First-principles data

Compound, Symmetry, System, Functional, Result
ordered InSe0.5S0.5, P-6m2, -, PET-MAD-S 1.6+D3(BJ) (machine-learned potential), c44 10.26 GPa
tetragonal perovskite lead titanate, -, +0.8% biaxial strain parallel to (001), HSE03, calculated energy band gap 2.61 eV
HfSnO4, Cmmm, -, GW (G0W0 from PBE), calculated minimum direct energy gap 4.002 eV
LaPb2NbO6, Pmm2, -, SevenNet-0+D3(BJ) (machine-learned potential), E_form -2.22 eV atom⁻¹